According to MACE-MPA-0+D3(BJ) (machine-learned potential), the (100) surface plane of BiCsSr (P4/nmm) (11.4 Å film) has a surface energy of 0.4 J/m2.

According to r2SCAN meta-GGA, CoLaO6Po (P312) has a bulk modulus of 144 GPa.

At the DFT (PBEsol) level, a Sr substitutional on La in Ba2LaO6Ru (P-1) (1 in 4) (remark: not the ground state) shows a net spin moment of the cell of 11 μB and a largest spin moment on one atom of 1.509 μB.

According to HSE06 hybrid DFT, AsI6MnTl (P312) has a calculated widest gap near the Fermi level of 2.300 eV, a calculated gap between filled and empty levels of 2.300 eV and a largest spin moment on one atom of 4.503 μB.

At the r2SCAN meta-GGA level, the (001) surface of LaTiO3 (C2/m) (5.8 Å film) shows a surface energy of 1.5 J/m2.

At the PBEsol+DMFT level, Au4Co3Sc2 (Fmmm) shows a calculated band gap of 0.0 eV.

According to DFT (PBEsol), the (010) surface plane of Pt3S4Te2 (C2/m) (11.3 Å film) has a work function of 5.5 eV.

According to r2SCAN meta-GGA, a Mo substitutional on Ga in alpha-AgGaO2 (1 in 7) has a net spin moment of the cell of 2.926 μB.